Computed values

compound, space group, system, method, result, expt.
MgGa2As2, R-3m, -, r2SCAN+rVV10, crystallographic density Dx 4.97 g/cm^3; E_compound − E_competing phases 74 meV/atom; energy of cohesion 3.22 eV atom⁻¹; total density of states (TDOS) at EF 0.064 per eV per atom, -
FeHfN2 (iron hafnium nitride), "R-3m, No. 166", -, r2SCAN, crystallographic density Dx 10.06 g/cm^3; E_compound − E_competing phases 92 meV/atom; energy of cohesion 6.20 eV atom⁻¹; total density of states (TDOS) at EF 0.28 per eV per atom, -
LiBiO2 (lithium bismuth oxide), "Cc, No. 9", -, r2SCAN+rVV10, crystallographic density Dx 7.39 g/cm^3; E_compound − E_competing phases 99 meV/atom; energy of cohesion 4.01 eV atom⁻¹, -
intermetallic LaRu3Zn2, "P6/mmm, No. 191", no spin, r2SCAN, crystallographic density Dx 9.23 g/cm^3; energy of cohesion 4.39 eV atom⁻¹; total density of states (TDOS) at EF 1.154 per eV per atom, -
MgGe2N2, "P-3m1, No. 164", -, r2SCAN+rVV10, crystallographic density Dx 4.87 g/cm^3; energy of cohesion 4.18 eV atom⁻¹, -
Li2BaGeSe4, "I-42m, No. 121", -, r2SCAN+rVV10, crystallographic density Dx 4.41 g/cm^3; E_compound − E_competing phases -27 meV/atom; energy of cohesion 3.88 eV atom⁻¹, "density 4.431 g/cm³ (tetragonal, calculated from X-ray cell)"
Zr3Pd2Si3 (zirconium palladium silicide), "Cmcm, No. 63", -, PBE, crystallographic density Dx 6.96 g/cm^3; E_compound − E_competing phases 33 meV/atom; energy of cohesion 5.93 eV atom⁻¹; total density of states (TDOS) at EF 0.39 per eV per atom, -
ScSi2O4(OH)3, P1, -, r2SCAN+rVV10, crystallographic density Dx 2.30 g/cm^3; energy of cohesion 5.59 eV atom⁻¹, -
Cu2GaAlSe4 (copper gallium aluminum selenide), "I-42m, No. 121", -, r2SCAN+rVV10, crystallographic density Dx 5.23 g/cm^3; E_compound − E_competing phases 13 meV/atom; energy of cohesion 3.87 eV atom⁻¹, -
NaCu2VSe4 (sodium copper vanadium selenide), "P-42m, No. 111", -, r2SCAN, crystallographic density Dx 3.90 g/cm^3; E_compound − E_competing phases 12 meV/atom; energy of cohesion 3.69 eV atom⁻¹, -
Ba2Fe3O6Te, "Fmm2, No. 42", -, r2SCAN, crystallographic density Dx 4.39 g/cm^3; E_compound − E_competing phases 19 meV/atom; energy of cohesion 5.18 eV atom⁻¹, -
ZrTaC2, R-3m, -, r2SCAN, crystallographic density Dx 10.26 g/cm^3; energy of cohesion 8.12 eV atom⁻¹; total density of states (TDOS) at EF 0.27 per eV per atom, -
ZnInSbTe, Pmn21, -, r2SCAN+rVV10, crystallographic density Dx 5.68 g/cm^3; E_compound − E_competing phases 28 meV/atom; energy of cohesion 2.75 eV atom⁻¹, -
BaAg2Te2 (barium silver telluride), "Pnma, No. 62", -, r2SCAN+rVV10, crystallographic density Dx 6.80 g/cm^3; E_compound − E_competing phases -23 meV/atom; energy of cohesion 3.63 eV atom⁻¹, -
CsInBiSb (cesium indium bismuth antimonide), "Cmmm, No. 65", -, r2SCAN+rVV10, crystallographic density Dx 5.93 g/cm^3; energy of cohesion 2.60 eV atom⁻¹, -
Cr2VSe4 (chromium vanadium selenide), "C2/m, No. 12", -, r2SCAN, crystallographic density Dx 5.70 g/cm^3; E_compound − E_competing phases -21 meV/atom; energy of cohesion 4.03 eV atom⁻¹, -
C40 CrSi2, P6222, -, r2SCAN, crystallographic density Dx 5.17 g/cm^3; E_compound − E_competing phases 21 meV/atom; energy of cohesion 4.52 eV atom⁻¹, density 4.978 g/cm³ (X-ray)
Cs2Ni3S4 (cesium nickel sulfide), "Fddd, No. 70", -, r2SCAN+rVV10, crystallographic density Dx 4.46 g/cm^3; E_compound − E_competing phases -99 meV/atom; energy of cohesion 4.08 eV atom⁻¹, -
CsInI3 (cesium indium iodide), "R-3, No. 148", -, r2SCAN+rVV10, crystallographic density Dx 4.67 g/cm^3; energy of cohesion 2.64 eV atom⁻¹, -
ThVB4 (thorium vanadium boride), "Cmmm, No. 65", -, r2SCAN+rVV10, crystallographic density Dx 8.23 g/cm^3; E_compound − E_competing phases -2 meV/atom; energy of cohesion 6.81 eV atom⁻¹; total density of states (TDOS) at EF 0.09 per eV per atom, -
KCuSe (potassium copper selenide), "Cmcm, No. 63", -, r2SCAN+rVV10, crystallographic density Dx 3.77 g/cm^3; energy of cohesion 3.32 eV atom⁻¹, -
U3Si2C2, "I4/mmm, No. 139", -, r2SCAN, crystallographic density Dx 11.15 g/cm^3; E_compound − E_competing phases -55 meV/atom; energy of cohesion 6.23 eV atom⁻¹; total density of states (TDOS) at EF 1.11 per eV per atom, -
sodium metathioantimonite, "P21/c, No. 14", -, r2SCAN+rVV10, crystallographic density Dx 3.70 g/cm^3; E_compound − E_competing phases 5 meV/atom; energy of cohesion 3.33 eV atom⁻¹, "NaSbS2 (β, NaCl type, high-temperature modification, Fm-3m): density 3.6 g/cm³ (X-ray density)"
Ba2LaOsO6 (barium lanthanum osmium oxide), "C2/m, No. 12", -, r2SCAN, crystallographic density Dx 7.35 g/cm^3; E_compound − E_competing phases -51 meV/atom; energy of cohesion 5.99 eV atom⁻¹, -
LaC6 (lanthanum carbide), "R-3m, No. 166", -, r2SCAN, crystallographic density Dx 4.49 g/cm^3; E_compound − E_competing phases -4 meV/atom; energy of cohesion 7.23 eV atom⁻¹; total density of states (TDOS) at EF 0.24 per eV per atom, -
Cs2CrS2 (cesium chromium sulfide), "Ibam, No. 72", -, r2SCAN+rVV10, crystallographic density Dx 3.99 g/cm^3; E_compound − E_competing phases 6 meV/atom; energy of cohesion 3.46 eV atom⁻¹, -
Na5Li2Mn3Se10 (sodium lithium manganese selenide), "C2/m, No. 12", -, r2SCAN, crystallographic density Dx 4.26 g/cm^3; E_compound − E_competing phases 61 meV/atom; energy of cohesion 3.14 eV atom⁻¹; total density of states (TDOS) at EF 0.21 per eV per atom, -
Sr2ZnF6 (strontium zinc fluoride), "I4/mmm, No. 139", -, PBE, crystallographic density Dx 4.55 g/cm^3; E_compound − E_competing phases 97 meV/atom; energy of cohesion 4.54 eV atom⁻¹, -
Mn3Fe2Ti3O12 (manganese iron titanium oxide), "P1, No. 1", -, r2SCAN+U, crystallographic density Dx 4.75 g/cm^3, -
BaPdSi3 (barium palladium silicide), "I-4m2, No. 119", -, r2SCAN, crystallographic density Dx 5.49 g/cm^3; energy of cohesion 4.41 eV atom⁻¹; total density of states (TDOS) at EF 0.27 per eV per atom, -
Na2CoSiO4, Pc, -, r2SCAN+rVV10, crystallographic density Dx 3.30 g/cm^3; E_compound − E_competing phases 32 meV/atom; energy of cohesion 5.15 eV atom⁻¹, -
UO2, Immm, -, r2SCAN, crystallographic density Dx 10.98 g/cm^3; energy of cohesion 7.39 eV atom⁻¹, "UO2 (Fm-3m): density 10.9 g/cm³ (theoretical density), cohesive energy 7.3 eV per atom (heat of atomization of crystalline solid)"